ZrPdSn in F-43m by HSE06 hybrid DFT → E_f -1.0 eV atom⁻¹
Ca3H8La in Pm-3m, #221 by r2SCAN meta-GGA → E_f -0.7 eV atom⁻¹